## regular C-C bond site near the 4H-SiC/SiO2 interface (polar (0001)/(000-1) faces, model 4), 1.1 Å into the 4H-SiC from interface 1, the Si face, (0001), of 4H-SiC against SiO2, total charge 0, reaction: C-C + H2S → C-SH + H-C
r2SCAN results
remark: one path at one site in one model; an end point may not be fully relaxed; the path dips below its end; not checked against measurements
energy difference between final and initial states, E_f − E_i: 1.45 eV

## first transition state in the aqueous oxidation of the Si-Si bond of Si(OH)3-SiH(SiH3)2 (a cluster model of silicon) by peracetic acid, 3 further explicit waters, etchant at 1 mol/L, multistep oxidation; at this point: Si-O forms and H transfer
B3LYP-D4/C-PCM results
Si–Si distance to the leaving group: 2.342 angstrom
abs(ν_imag): 514 cm⁻¹
silicon–oxygen separation along the forming bond: 2.149 angstrom
∠(incoming group···central atom–leaving group): 86 degrees

## rhombohedral Bi2Se3, potassium substituting for bismuth
r2SCAN+rVV10 with HSE06 band edges results
remark: a further charge may be stable; this method missed its lab check
upper limit of the stable charge-state range: 0.00 e
minimum stable charge q_min: -2 e

## indium gallium oxide (amorphous, 2 In per 1 Ga), O atom (bonded to 3 In; 3.93 Å from the defect) at interstitial H (charge -1; as H on metal; nearest metals In at 1.8 Å, In at 2.0 Å, In at 2.1 Å, Ga at 3.2 Å and In at 3.5 Å)
LAK on r2SCAN geometries results
remark: such values missed their lab check; a learned potential made the glass; usually not the lowest form at this charge
C_Q(¹⁷O): 4.82 MHz

## extra Ir atom in borophosphosilicate glass at a 3:2:14 ratio of B to P to Si, charge -1, Fermi level at mid-gap, mean over cells' lowest sites
r2SCAN results
remark: not checked against measurements; the glass is a bond-switching model
E_sol vs. bulk Ir: 5.03 eV
solution energy (atomic Ir reference): -2.07 eV

## cubic diamond (C), substitutional sodium, charge 0, spin 3/2, about Td symmetry, nucleus: Na with 12 C at 1.90 to 2.57 Å, part of the defect, 1.9 Å from the atom with the most spin
DD-PBE0 on HSE06 geometries results
²³Na nuclear quadrupole coupling constant: 0.00 MHz
spin density integrated over the atom's Voronoi cell: 0.156 electrons

## gas-phase dissociation RhCp(vtms)(CO) → RhCp(vtms) + CO, vtms: vinyltrimethylsilane
ωB97M-V//ωB97X-D3(BJ) results
remark: not checked against measurements
0 K bond dissociation energy: 1.56 eV

## monoclinic HfO2, zirconium substituting for hafnium paired with indium substituting for hafnium, charge 0, spin 1/2, about C1 symmetry, nucleus: Zr with 7 O at 2.02 to 2.27 Å, part of the defect, 3.87 Å from the atom with the most spin
r2SCAN on HSE06 geometries results
remark: the isotropic part lacks core polarization; in a test radical the isotropic part was over 25% off the all-electron value
b(⁹¹Zr) (axial hf coupling, A∥ = a + 2b): -0.07 MHz

## ruthenium at the coincidence-lattice interface of iridium (111) with the tantalum-terminated (0001) face of WC-type TaN, one solute atom per 1.02 nm², matched at 16:13 surface cells, rotated by 13.9°, TaN strained by 2.7% and 2.7%
RPBE results
remark: the same calculation in r2SCAN missed its lab check; an idealized interface, with no sites tried inside the TaN; the conductor would break within itself first
Rice-Wang change in cleavage work per impurity atom (negative when embrittling), impurity left on the Ir side of the cleaved interface: -0.13 eV

## low-density amorphous InGaZnO4 (4.75 g/cm³), O atom (neighbours Ga at 1.85 Å (which has 3 O), Ga at 1.90 Å (4 O), Zn at 2.07 Å (4 O); 3.34 Å from the defect) at an O vacancy holding one H (charge 0; as H on metal; the missing O was bonded to 2 In, 1 Ga and 1 Zn; nearest metals In at 1.9 Å, In at 2.5 Å, Zn at 2.6 Å, Ga at 2.9 Å and Zn at 3.4 Å)
LAK on r2SCAN geometries results
remark: a learned potential made the glass; it may ionize in a larger cell; this form is never the stable one in HSE06
l = 0 component of the spin population in the atom's PAW augmentation sphere: 0.010 electrons
on-site p spin magnetisation within the PAW radius: 0.050 electrons

## one Co atom on free-standing monolayer 1T-PtS2 with two S vacancies, one in each face and as close as they can be
HSE06+rVV10 on r2SCAN+rVV10 geometries results
remark: the same calculation in r2SCAN+rVV10 missed its lab check; the empty opening is metastable
energy at the top of the pass-through path measured from the adatom state on the pristine monolayer: -1.61 eV

## amorphous SiO2 with 4.1 OH per nm², reaction O-H* + SiH3(NsBu2) → O-SiH3* + HNsBu2 (first ligand exchange; NsBu2 = di-sec-butylamido), 1.45 nm² cell
HSE06-D3(BJ)//r2SCAN+rVV10 results
remark: r2SCAN+rVV10 missed its lab check on barriers; one patch of a glass that a learned potential made
activation barrier from an intermediate: 0.12 eV
E_TS relative to the separated reactants: -1.05 eV
reverse activation energy relative to the adsorbed products: 0.42 eV
effective barrier with desorption included (largest climb from any state to a later one along the reaction path): 0.77 eV

## vacancy-compensated Sc-doped Pca2₁ Hf0.75Zr0.25O2, Sc on 6.25% of cation sites and vacancies on 1.56% of O sites, stress-free, one quasi-random Hf23Zr7Sc2O63 cell, uniform polarization reversal with oxygen crossing the cation planes, through Pbcm
r2SCAN+rVV10 results
remark: not checked against measurements
switching barrier E_b: 158.4 meV per formula unit
energy of the polarization-reversed state with respect to the starting state, for a fixed dopant arrangement: 0.9 meV per formula unit
half of the polarisation reversal 2P_s along the c-axis: 67.3 μC/cm2

## initially bare 4H-SiC(11-20), after adsorbing 7.5 Br per nm², removal of one surface atom as SiBr(g), 1.07 nm² cell
r2SCAN+rVV10 results
remark: not checked against measurements; an upper bound
removal energy of the most easily removed site found, with surface species providing any ligands: 4.49 eV

## reaction Al(iPr-amd)(C2H5)* → Al(iPr-amd)* + C2H5* on Al-terminated Ni2Al3(10-11), iPr-amd: N,N'-diisopropylacetamidinate
r2SCAN+rVV10//rev-vdW-DF2 results
remark: this method puts whole depositions too far uphill
reaction energy with each species adsorbed separately: 0.37 eV

## diamond cubic Si in Fd-3m, interstitial C next to interstitial N, net spin 1 μB at charge 0 and 0 μB at charge -1
DD-r2SCAN results
remark: such values missed their lab check
E_rel (q = 0, from the q = -1 geometry): 0.09 eV
dimensionless Huang–Rhys coupling constant S for the defect relaxing in charge state 0 from its charge -1 geometry: 2.4
effective vibrational energy ħΩ of the charge 0 state along the 0/-1 configuration coordinate: 37 meV
E_rel (q = -1, from the q = 0 geometry): 0.09 eV
dimensionless Huang–Rhys coupling constant S for the defect relaxing in charge state -1 from its charge 0 geometry: 2.3
effective vibrational energy ħΩ of the charge -1 state along the 0/-1 configuration coordinate: 38 meV

## a-HfSiO4, reaction Si-O + HCl → Si-Cl + H-O of one molecule with one Si-O bond, at one 1.65 Å bond picked as typical, with the attacked Si bonded to 4 O, and the leaving O to 1 Si and 2 Hf at angles of 125° and 137° to the bond
transition-state theory on r2SCAN+rVV10 results
remark: not checked against measurements; a learned potential made the glass; may be several orders of magnitude too high; the search is unsure in glasses with a metal; the highest of 2 saddles; rough, as the saddle's unstable mode wasn't resolved; leaves out any barrier to the bond's final parting; no tunnelling or back reaction
log10 of the rate constant in s⁻¹ from the pre-reaction complex at 25 °C: -17.3
log10(r/s⁻¹) for the per-bond rate r at 25 °C and an equilibrium gas pressure of 1 bar: -42.7

## decomposition of surface-bound CH3CH2CH2 to surface-bound CH3CHCH2 and hydrogen adatom on Ir(100)
RPBE//rev-vdW-DF2 results
E_TS − E_IS, with the adsorbed reactant as initial state: 0.37 eV

## the gas-phase abstraction Ta(CH3)3Cl2 + Br → Ta(CH2)(CH3)2Cl2 + HBr
PBE0-D3(BJ)//ωB97X-D3(BJ) results
remark: the same calculation in ωB97M-V missed its lab check on transition metals' reaction enthalpies
reaction enthalpy ΔH_r (298 K): 34.9 kJ mol⁻¹

## Nb2N in P-31m, chromium diffusing by the vacancy mechanism, on Nb's site, paired with a vacancy of Nb
optB86b-vdW on r2SCAN geometries results
remark: the same calculation in r2SCAN missed its lab check
diffusion activation energy at constant vacancy concentration: 2.67 eV

## short-circuited Pt(001)/BaTiO3(001)/Pt(001) capacitor with a tetragonal P4mm film, 17 cation planes thick, ending in TiO2, fcc Pt strained to fit the film, abrupt single-domain model, with Sn in place of all the outermost cations at its top interface, polarized toward the top interface, reached by spontaneous reversal from the opposite polarity, planes counted from the interface that the polarization points away from
r2SCAN+rVV10 results
remark: not checked against measurements
average atoms-in-molecules (AIM) charge per cation in cation layer 13: 2.28 e
average atoms-in-molecules (AIM) charge per cation in cation layer 14: 1.57 e
average atoms-in-molecules (AIM) charge per cation in cation layer 15: 2.27 e
average atoms-in-molecules (AIM) charge per cation in cation layer 16: 1.58 e
average atoms-in-molecules (AIM) charge per cation in cation layer 17: 2.26 e

## indium zinc oxide (amorphous, 1 In per 3 Zn), Zn atom (bonded to 5 O; 3.91 Å from the defect) at an O vacancy holding one H (charge -1; as H on metal; the missing O was bonded to 2 In and 2 Zn; nearest metals Zn at 2.1 Å, In at 2.2 Å, In at 2.3 Å, Zn at 2.8 Å and Zn at 3.0 Å)
HSE06 on r2SCAN geometries results
remark: such values missed their lab check; a learned potential made the glass; it may ionize in a larger cell; metals trap two of the electrons, and in HSE06 such forms are almost never as stable as charge +1
C_Q (e²qQ/h) of ⁶⁷Zn: -27.5 MHz

## amorphous In-Ga-Zn oxide (In:Ga:Zn = 3:1:2), O atom (bonded to 2 In, 1 Ga and 1 Zn; 2.71 Å from the defect) at an O vacancy with one H 2.3 Å away (charge -1; as H on metal; the missing O was bonded to 3 In and 1 Ga; the metals nearest to the vacant site are Ga at 1.8 Å, In at 2.1 Å, In at 2.3 Å, In at 2.7 Å and Zn at 3.0 Å)
LAK on r2SCAN geometries results
remark: such values missed their lab check; a learned potential made the glass; the structure isn't a minimum in HSE06; it may ionize in a larger cell; metals trap two of the electrons, and in HSE06 such forms are almost never as stable as charge +1; the sign means little, as η is near 1
C_Q(¹⁷O): 3.67 MHz

## IrCl3 adsorbed on Si-terminated IrSi(011) (axes b < a < c) precovered with 3.8 N(CH3)2 per nm², 1.57 nm² cell
r2SCAN+rVV10//rev-vdW-DF2 results
remark: the same calculation in rev-vdW-DF2 missed its lab check on clean surfaces; the layer rearranges into a higher form than its reference, and a lower one may exist; an adsorbed state may be short-lived; it may split as it lands
adsorption energy, with more negative values meaning stronger binding: -4.43 eV

## scission of the boron–oxygen bond of BF2-OSi(OH)3, a cluster model of borosilicate glass, by a pair of HF molecules in water, 3 further explicit waters, etchant at 1 mol/L, its parts already together, an alternative to the lowest path found, associative path
ωB97M-V/C-PCM//B3LYP-D4 results
remark: this method missed its lab check; rough, as a constrained structure stands in for a saddle
largest free energy barrier at 25 °C measured from the reactants or any preceding minimum: 79.5 kJ mol⁻¹

## dissociation of adsorbed cyclo[CH(SiH3)CHCHCHCH] into adsorbed Cp and adsorbed SiH3 on Ni/Si-terminated NiSi(010), with axes b < a < c
rev-vdW-DF2 results
remark: not checked against measurements; a pose with a barely broken bond is lower
reaction energy with each species adsorbed separately: 0.00 eV

## GaN/Si3N4 heterostructure formed on the polar surfaces of GaN, N atom (bonded to 4 Si at 1.82 to 2.02 Å; 4.6 Å from the defect's centre; 5.5 Å into the amorphous Si3N4 from the interface at the N face (000-1) of GaN) at an N vacancy (charge +3; 5.1 Å into the amorphous Si3N4 from the interface at the Ga face (0001) of GaN) in a stack
HSE06 results
remark: one small model of the interface; includes a wider rearrangement of the stack; a lower structure may be missing
IAO-derived net atomic charge q(N) in the ground state: -1.05 e

## pristine TiN (100) facet, Ti atom (bonded to 4 F, and to N of the surface) of intact adsorbed TiF4, coverage 0.86 per nm²
PBEsol ΔSCF on r2SCAN+rVV10 geometries results
remark: its lab check passed, but had no case like this; its calibration, in a metal, may not carry over; less sure for a transition metal in a compound
E_B(Ti 2p3/2) (E_F = 0, calibrated to one experimental line): 455.41 eV

## NiSi2 in Fm-3m, potassium substituting for silicon
optB86b-vdW on r2SCAN geometries results
remark: not checked against measurements
K impurity formation energy, referenced to bulk K and bulk Si: 3.94 eV

## hydroxylated m-ZrO2(-111) slab with 4.5 bridge-bonded OH per nm² of surface, surface O atom (bonded to Zr, and to S of the adsorbate; accepting an H bond from Cl; 0.4 Å above the adsorbate-free surface's top heavy atom) beside reacted SOCl2 (split into OS (on O and Zr), HCl (with H from the slab, on Zr) and Cl (on Zr)), coverage 0.75 per nm²
r2SCAN+rVV10 results
remark: other products may be lower
d(O–Zr): 2.24 angstrom
d(O–S_ads): 1.56 angstrom
H···acceptor distance of the hydrogen bond accepted from Cl: 1.54 angstrom

## F_i in a-In-Ga-Zn-O (In:Ga:Zn = 10:1:1), mean over sites
DD-PBE0 + transition-state theory with r2SCAN prefactors results
remark: a learned potential made the glass; not checked against measurements; a lower hop is often missed; one hop doesn't show how mobile it is
log10 Γ for the lowest-barrier hop of F to another site, Γ in s⁻¹, q = -1, 100 °C: -2.7
log10 Γ for the lowest-barrier hop of F to another site, Γ in s⁻¹, q = -1, 250 °C: 1.8
log10 Γ for the lowest-barrier hop of F to another site, Γ in s⁻¹, q = -1, 400 °C: 4.3

## P42/nmc tetragonal Hf0.75Zr0.25O2, Al on 12.5% of cation sites, compensating O vacancies on 3.12% of O sites, stress-free, one quasi-random Hf21Zr7Al4O62 cell
PBEsol results
remark: the same calculation in r2SCAN+rVV10 missed its lab check; the tetragonal cell is distorted, and is tetragonal only on average
total energy difference with respect to the polar Pca2_1 polymorph: -41.1 meV per formula unit